Calculated properties

According to r²SCAN+U shifted to the HSE06 gap, NiGeTaO₆ in P4₂nm, no. 102 has a static refractive index n(0) of 2.60, an electronic dielectric constant of 6.76, an index of refraction at 589 nm of 3.04, a Δn(λ → ∞) of 0.266, a birefringence at 589 nm of 0.754 and an E_onset (direct absorption, α = 1/μm) of 1.74 eV.